According to r2SCAN, tetragonal KRuO2(OH) (I4_1/amd, tetragonal) has a density of 4.21 g/cc and an energy of cohesion of 4.07 eV per atom.

According to r²SCAN+U, trigonal BaLa2Cr2TiO9 (P-3m1, trigonal) has a largest local moment of 2.33 Bohr magnetons, a magnetization of 0.00 T and a FM stabilisation energy against the most favourable competing order of -82 meV per magnetic atom.

At the r2SCAN level, rhombohedral Tl8V2O9 (R-3m, rhombohedral) shows a calculated E_g of 1.53 eV.

At the r2SCAN level, B7C2N7 (R3m) shows a net spin moment of 0.00 μB/atom.

At the r²SCAN+rVV10 level, tetragonal LiZn4P3 (I-4m2, tetragonal) shows a density of 4.16 g/cc, a decomposition energy ΔE_d (compound minus competing phases) of 80 meV/atom and an energy of cohesion of 2.70 eV per atom.

According to r²SCAN+U, quasi-harmonic to first order, tetragonal SrMnCl4 (I4_1/a, tetragonal) has a directionally averaged coefficient of linear thermal expansion α_L at room temperature from r2SCAN+U of 14.9 ×10⁻⁶ K⁻¹, a mean α_L (r²SCAN+U, 300–1000 K) of 15.5 ×10⁻⁶ K⁻¹ and an average Grüneisen parameter at room temperature (r2SCAN+U) of 1.03.

According to HSE06, trigonal Cs2LiFeF6 (P-3m1, trigonal) has a HSE06 band gap reduction on ferromagnetic spin alignment of 0.07 eV and a HSE06 band gap in the ferromagnetic state of 5.17 eV.

According to PBE, triclinic NaAlSn5 (P1, triclinic) has a net spin moment of 0.00 μB/atom.